Computed values

| formula | space group | system | functional | remark | smallest-magnitude principal value of the ¹⁷⁷Hf hyperfine tensor [MHz] | hafnium-177 hyperfine interaction tensor eigenvalue with the middle absolute value [MHz] | largest-magnitude principal value of the ¹⁷⁷Hf hyperfine tensor [MHz] |
|---|---|---|---|---|---|---|---|
| monoclinic hafnium dioxide | P2_1/c | strontium substitutional on hafnium next to a sulfur substitutional on oxygen (SrHf–SO), charge -1, spin 1/2, on the O site with 3 Hf at a mean 2.08 Å, about C1 symmetry, nucleus: Hf with 6 O at 2.02 to 2.21 Å and 1 S at 2.49 Å, 2.49 Å from the atom with the most spin | HSE06 hybrid DFT | this charge is never the stable one; the isotropic part lacks core polarization | -10.9 | -12.0 | -13.5 |